Calculated properties

Crystal; Symmetry; System; Functional; Remark; Result
amorphous InGaZnO4 with 6.9 OH per nm²; -; "band of the O-H stretch of hydrogen-bonded OH bonded to Ga and In (the lower in wavenumber of 2 such; one mode per cell) at the reacting site before the step O-H* + O-SiH2(NEt2)* → (O)2SiH2* + HNEt2 (earlier: SiH2(NEt2)2 binds at O-H and loses NEt2 as HNEt2), 1.2 nm² cell"; rev-vdW-DF2; "not checked against measurements; one small patch, and a learned potential made the glass"; I_IR per cell (E ⊥ surface) 240 km/mol
subsurface interstitial O under the W(100) surface; -; 1.2 O atoms/nm², most stable site up to 2.15 Å deep; rev-vdW-DF2; -; "lowest of the three vibrational frequencies of O (host atoms fixed) 198 cm⁻¹; intermediate frequency among the three frozen-host vibrational modes of the oxygen atom 204 cm⁻¹; O vibrational frequency (highest of three modes, frozen lattice) 652 cm⁻¹"
ZB gallium monoarsenide; -; substitutional beryllium on the gallium site next to interstitial lithium, charge 0, C3v symmetry, local vibrational mode: the 3rd highest of 4, 2-fold degenerate; RPBE at r2SCAN's lattice; may depend on the cell's size and k-points; ν_harm 353 cm⁻¹
bare bixbyite Sc2O3(111); -; reaction Sc(Me2amd)* + H(Me2amd)(g) → Sc(Me2amd)2* + H* (on O) (Me2amd = N,N'-dimethylacetamidinate) at a top Sc atom (originally bonded to 5 O), 1.67 nm² cell; ωB97M-V//r2SCAN+rVV10; "not checked against measurements; a state may be metastable"; energy of reaction for ligand uptake -0.51 eV
oxygen vacancy (V_O) close to the interface of SnO(001) with amorphous Al2O3; -; 6.0 Å into the amorphous Al2O3 from interface 1, total charge +1, reaction: H in the O vacancy → the vacancy + H on a nearby anion; HSE06+D3(BJ) + transition-state theory with a kT/h prefactor; "one path at one site in one model; not checked against measurements"; "log₁₀ of the forward reaction rate (s⁻¹) including zero-point energy at 125 °C -19.5; log₁₀ of the forward reaction rate (s⁻¹) including zero-point energy at 400 °C -6.0"
Rh–O bond scission of RhO* to Rh* + O* over Rh(100); -; -; harmonic transition-state theory on rev-vdW-DF2; this method missed its lab check on barriers; "lg(k_fwd/s⁻¹) at 200 °C 10.4; lg(k_fwd/s⁻¹) at 300 °C 10.9; lg(k_fwd/s⁻¹) at 400 °C 11.2; log10 of the reverse reaction rate per site in s⁻¹ at unit coverages and 300 °C 9.1"
OH-passivated Si(111) with one OH per outermost Si atom; -; etch step (*Si)3Si(OH) + HF(g) + HF(g) → (*Si)3SiF + HF(g) + H2O(g) (HF replacing OH, with a second HF as the proton's relay), 1.15 nm² cell; HSE06-D3(BJ)//r2SCAN+rVV10; its k-points omit Γ, so the gap may be too wide; E_LUMO − E_vac of the slab (after the step, any gaseous product desorbed) -3.38 eV
NiF2(110); -; reaction Ni* + 2 F* + 2 PMe3(g) → Ni vacancy + NiF2(PMe3)2(g) at a top Ni atom (originally bonded to 5 F), 1.20 nm² cell; ωB97M-V//r2SCAN+rVV10; not checked against measurements; overall reaction energy per atom removed 2.97 eV
amorphous TiO2 network; -; one triplet O2 molecule; transition-state theory on r2SCAN+rVV10; "not checked against measurements; a learned potential made the glass; the search can miss sites where the gas takes an electron or reacts; uncertain by an order of magnitude or more; a real film may be far more permeable; in some cells what the saddle joins is unconfirmed, or the gas is partly an ion, which semilocal DFT favours, or some of the gas's spin passes to the glass, or the barrier is only a lower bound for its path, or a lower path may be missing, or the top is approximate, as no saddle converged"; "log10 permeability in mol/(m s Pa) at 25 °C (dilute-gas limit, median of 5 cells) -69.8; log10 permeability in mol/(m s Pa) at 200 °C (dilute-gas limit, median of 5 cells) -49.8; log10 permeability in mol/(m s Pa) at 400 °C (dilute-gas limit, median of 5 cells) -39.6"
Ag at the coincidence interface of Ir(111) with β-Si3N4(0001); -; substituting for Ir 1.0 Å from the interface plane, one solute atom per 1.60 nm², matched at 25:3 surface cells, rotated by 30°, Si3N4 strained by 3.2% and 3.2%; DFT-r2SCAN; "not checked against measurements; an idealized interface, with no sites tried inside the Si3N4"; segregation energy relative to a substitutional site in bulk Ir (negative = favorable segregation) -1.08 eV
HCOOH* → HCO* + OH* on (CH3)3CN/Mo(110) ((CH3)3CN precoverage = 1.7 nm⁻²); -; 1.75 nm² cell; r2SCAN+rVV10//rev-vdW-DF2; "the same calculation in rev-vdW-DF2 missed its lab check on clean surfaces' barriers; the clean surface's cell may differ in width"; ΔE_a,app (covered − clean), with gas-phase reference states -0.06 eV
fluorinated (-111) surface of monoclinic ZrO2 with 18.0 F atoms per nm²; -; ligand transfer F* + AlCl2(CH3) → Cl* + AlFCl(CH3), which hands Cl to a top Zr atom (originally bonded to 5 F and 3 O), 1.33 nm² cell; transition-state theory on rev-vdW-DF2//r2SCAN+rVV10; "r2SCAN+rVV10 missed its lab check on barriers; a higher saddle may lie on the way; the barrier may be largely the molecule's release from another site; the products lie above the transition state; the starting site has a lower form; the surface is metastable, as it has a lower form"; "log10 of the rate per vacant site in s⁻¹ for barrier crossing from the gas phase, 1 Torr and 350 °C 4.3; log10 of the rate coefficient in s⁻¹ for crossing the activation barrier from the adsorbed state, 150 °C 6.8; log10 of the rate coefficient in s⁻¹ for crossing the activation barrier from the adsorbed state, 250 °C 7.9; log10 of the rate coefficient in s⁻¹ for crossing the activation barrier from the adsorbed state, 350 °C 8.6"
zinc-blende boron monophosphide; -; interstitial silver, with the pure elements as reservoirs; r2SCAN with HSE06 band edges; "a lower state may be missing; not checked against measurements"; "formation energy ΔE_f with the Fermi level at the center of the bandgap 8.03 eV; q minimizing the formation energy E_f(q) at E_F = E_g/2 above the VBM 1 e"
Ti2AlN; P6_3/mmc, no. 194; chlorine interstitial migration; r2SCAN+rVV10 on rescaled r2SCAN geometries; not checked against measurements; "activation barrier for 3D migration neglecting zero-point vibrational energy 5.22 eV; activation energy for three-dimensional migration including r2SCAN zero-point energy 5.22 eV"
hydroxylated α-quartz SiO2(10-10) with 7.6 vicinal silanol groups per nm²; -; "surface Si atom (bonded to 3 O, and to O of the adsorbate; 1.4 Å below the adsorbate-free surface's top heavy atom) beside reacted atomic O (turned into HO2 (with OH from the slab, on Si)), coverage 0.76 per nm²"; HSE06 ΔSCF on r2SCAN+rVV10 geometries; "its lab check passed, but had no case like this; other products may be lower"; "Si 2p3/2 core ionization energy (relative to the vacuum level of the surface with no adsorbate, calibrated using one experimental peak) 108.93 eV; binding energy offset of the silicon 2p3/2 photoemission peak from the substrate's own peak 0.10 eV"
amorphous ternary oxide containing indium and zinc in a mole ratio of 1 to 1; -; "Zn atom (bonded to 4 O; 2.62 Å from the defect) at an O vacancy with one H 2.0 Å away (charge -1; as H on metal; the missing O was bonded to 3 In and 1 Zn; the metals nearest to the vacant site are Zn at 1.5 Å, In at 2.0 Å, In at 2.3 Å, In at 2.8 Å and In at 3.0 Å)"; LAK on r2SCAN geometries; "such values missed their lab check; a learned potential made the glass; it may ionize in a larger cell; metals trap two of the electrons, and in HSE06 such forms are almost never as stable as charge +1; the sign means little, as η is near 1"; ⁶⁷Zn C_Q -12.6 MHz